Calculated properties

compound & system & functional & remark & shortest bond length Zr-O [Å] & longest bond length Zr-O [Å] \\
\hline
hydroxylated m-ZrO$_2$($\bar{1}$11) slab with 4.5 bridge-bonded OH per nm² of surface & surface Zr atom (bonded to 6 O; 1.3 Å below the adsorbate-free surface's top heavy atom) beside the adsorbed product of the step O-H* + (O)2Zr(C5H5)(NMe2)* → (O)3Zr(C5H5)* + HNMe2 (earlier: ZrCp(NMe2)3 binds at O-H and loses NMe2 as HNMe2, then the grafted group loses NMe2 as HNMe2 to another O-H), θ = 0.75 nm⁻² & r2SCAN+rVV10 & the product may have lower forms & 1.97 & 2.32 \\